[PBEsol] Al17NbPt12 [P-31m]: density of states within about 0.4 eV of the Fermi level = 0.271 states/eV per atom
[OFR2] IrRuTaSc [F-43m], neutral Sc vacancy (V_Sc), 32-atom simulation cell: density of states within about 0.4 eV of the Fermi level = 0.772 states/eV per atom
[r2SCAN+SOC] SnGaPt4 [P4/mmm], Ga-site Cd (Cd_Ga), 1 of 4 replaced: density of states within about 0.4 eV of the Fermi level = 0.367 states/eV per atom
[HISS] SrAl12 [I4/mmm]: density of states within about 0.4 eV of the Fermi level = 0.351 states/eV per atom
[HSE12s] Ca2Co3O8 [C2/m]: density of states within about 0.4 eV of the Fermi level = 0.000 states/eV per atom, largest spin moment on one atom = 1.072 μB
[optB88-vdW] GaTa4Te4S4 [F-43m]: density of states within about 0.4 eV of the Fermi level = 0.616 states/eV per atom
[optB86b-vdW] In2ScS4 [Imma]: density of states within about 0.4 eV of the Fermi level = 0.412 states/eV per atom
[r2SCAN] Co2AuSn [Pmmm], neutral Sn vacancy, under +1% of biaxial strain in the (100) plane ({110} on the underlying tetragonal axes), 32-atom cell (remark: doubtful: the cell isn't fully relaxed): density of states within about 0.4 eV of the Fermi level = 0.641 states/eV per atom, spin polarisation near the Fermi level = -50.73 %, net spin moment of the cell = 26.6 μB, largest spin moment on one atom = 2.004 μB
[r2SCAN] Rh2SrO6 [P-31m], neutral interstitial Sr (Sr_i), 27-atom simulation cell: density of states within about 0.4 eV of the Fermi level = 0.453 states/eV per atom, spin polarisation near the Fermi level = -48.43 %, net spin moment of the cell = 9.988 μB, largest spin moment on one atom = 0.824 μB
[HSE06] Ti3S [Cmcm], P substituting for S, 1 in 6: density of states within about 0.4 eV of the Fermi level = 0.438 states/eV per atom
[r2SCAN] Al9Cu2Ir [P4/mmm], neutral Al on the Cu site (Al_Cu), 48-atom simulation cell: density of states within about 0.4 eV of the Fermi level = 0.334 states/eV per atom
[BLYP] Ru6MoW [P-3m1]: density of states within about 0.4 eV of the Fermi level = 1.012 states/eV per atom
[PBEsol] RhGaV6 [Pm-3]: density of states within about 0.4 eV of the Fermi level = 1.113 states/eV per atom
[PBEsol] In4Ag9 [P-43m], neutral interstitial Ag (Ag_i), 52-atom simulation cell (remark: doubtful): density of states within about 0.4 eV of the Fermi level = 0.246 states/eV per atom
[r2SCAN] Heusler NbCo2Al [Fm-3m], neutral Nb vacancy, 32-atom cell: density of states within about 0.4 eV of the Fermi level = 0.493 states/eV per atom, net spin moment of the cell = 11.01 μB, largest spin moment on one atom = 1.055 μB
[mBEEF] Ga4Pd4La3 [Immm]: density of states within about 0.4 eV of the Fermi level = 0.684 states/eV per atom
[HSE06] Ti2MoAu [P4/mmm], neutral Au vacancy, 32-atom cell: density of states within about 0.4 eV of the Fermi level = 0.624 states/eV per atom
[PBEsol] purple plague (Al2Au) [Fm-3m]: density of states within about 0.4 eV of the Fermi level = 0.295 states/eV per atom
[PBEsol] AgPd7 [Fm-3m], neutral Ag vacancy (V_Ag), 32-atom simulation cell: density of states within about 0.4 eV of the Fermi level = 1.381 states/eV per atom
[rev-vdW-DF2] TcCaF6 [Fm-3m], neutral Tc vacancy (V_Tc), 32-atom simulation cell (remark: doubtful: the average over energy may be far from the value at the Fermi level itself, and can even change the other way): density of states within about 0.4 eV of the Fermi level = 1.388 states/eV per atom
[PBEsol] Ni2ZrHfGe4 [P4mm]: density of states within about 0.4 eV of the Fermi level = 0.618 states/eV per atom
[BLYP] InTi4MgC2 [P-6m2]: density of states within about 0.4 eV of the Fermi level = 0.625 states/eV per atom
[r2SCAN] Bi2SnPd6 [Cm], Sn-site Ge (Ge_Sn), 1 of 4 replaced: density of states within about 0.4 eV of the Fermi level = 0.367 states/eV per atom
[PBEsol] NiSi [Pmmn]: density of states within about 0.4 eV of the Fermi level = 0.278 states/eV per atom
[rev-vdW-DF2] 4Hb-TaSe2, Se-site C (C_Se) (site 2 of 2), 1 of 24 replaced: density of states within about 0.4 eV of the Fermi level = 0.512 states/eV per atom
[GAM] Y3Ni6Al2 [Im-3m], La substituting for Y, 1 in 12: density of states within about 0.4 eV of the Fermi level = 0.663 states/eV per atom
[r2SCAN+SOC] Al3Ru6NbTi2 [P-3m1]: density of states within about 0.4 eV of the Fermi level = 0.663 states/eV per atom
[LDA] Ag7Cu2 [P-31m]: density of states within about 0.4 eV of the Fermi level = 0.262 states/eV per atom
[SG4] MoW5N6 [P3m1], W-site Ta (Ta_W) (site 5 of 5), 1 of 20 replaced: density of states within about 0.4 eV of the Fermi level = 0.670 states/eV per atom
[r2SCAN-L] Nb5HfC4 [P-1], neutral interstitial Nb (Nb_i), 30-atom simulation cell: density of states within about 0.4 eV of the Fermi level = 0.428 states/eV per atom
[TM] VW3S6Se2 [Imm2]: density of states within about 0.4 eV of the Fermi level = 0.315 states/eV per atom
[HISS] Ni2Pd3 [C2/c], neutral Pd vacancy (V_Pd) (next to 6 Ni and 6 Pd), 30-atom simulation cell (remark: doubtful: the cells may be in different spin or electronic states, so their differences needn't come from the stated change): density of states within about 0.4 eV of the Fermi level = 0.314 states/eV per atom, spin polarisation near the Fermi level = -34.72 %, net spin moment of the cell = 15.11 μB, largest spin moment on one atom = 1.647 μB